| Compound | Space group | Method | Pugh's ductility index (B/G) | Longitudinal sound velocity [km s⁻¹] | Transverse wave speed c_T [km s⁻¹] | v_m [km s⁻¹] | Debye temperature T_D [K] | Minimum lattice thermal conductivity κ_min [W/(m·K)] |
|---|---|---|---|---|---|---|---|---|
| Cu₂ZrTeSe₂ | C2/m | r2SCAN | 2.10 | 3.79 | 2.05 | 2.28 | 242 | 0.55 |